Cu₂O(111) slab with 9.7 HBr per nm² adsorbed on its originally bare surface, 1.24 nm² cell by r²SCAN+rVV10 (remark: a rebuilt layer, which a real surface needn't reach) => mean Bader charge (added Br bonded to 2 Cu, with at least one of those over 0.6 Å above it) -0.53 e, mean Br-Cu bond length (added Br bonded to 2 Cu, with at least one of those over 0.6 Å above it) 2.395 Å
a rearranged form of fluorinated monoclinic HfO2(-111), with F, after adsorbing 3.1 HF per nm², 1.31 nm² cell by r²SCAN+rVV10 (remark: a rebuilt layer, which a real surface needn't reach) => mean Bader charge (added H bonded to 1 O) 0.66 e, mean H-O bond length (added H bonded to 1 O) 0.978 Å
hydroxylated β-Ga₂O₃(010) surface (initially 5.8 terminal OH nm⁻² and 5.8 bridging OH nm⁻²) at an adsorbed HF coverage of 2.9 nm⁻², 1.37 nm² cell by r²SCAN+rVV10 (remark: the starting surface has a lower form) => mean Bader charge (added H bonded to 1 O) 0.64 e, mean H-O bond length (added H bonded to 1 O) 0.980 Å
HBr-treated TiO₂ anatase (001) (bare before treatment, 3.1 HBr/nm² adsorbed), 1.28 nm² cell by r²SCAN+rVV10 (remark: a rebuilt layer, which a real surface needn't reach; the starting surface has a lower form) => mean Bader charge (added H bonded to 1 O) 0.62 e, mean H-O bond length (added H bonded to 1 O) 0.983 Å